Simulation summary

crystal & space group & case & theory & result \\
\hline
Sr₂TiNbO₆ & P4/mmm & - & GGA-PBE & ρ 5.322 g/cm3; average nearest-neighbor distance 2.149 Å; cell parameter a 4.007 Å; lattice constant c 8.006 Å; average of the 6 shortest interatomic distances from the Ti site 2.000 Å \\
TiPdGe₂ & Pmn2₁ & - & DFT-LDA & computed band gap 0.0 eV \\
Hf₂Au & I4/mmm & -0.75% biaxial strain in the (001) plane & SCAN & average DOS within approximately ±0.2 eV of the Fermi level 0.313 states/eV per atom; mean carrier speed at the Fermi energy 5.617 10⁵ m/s \\
CrFeO3 & R32 & - & PET-OMat-S (machine-learned potential) & average volume per atom 10 Å3/atom \\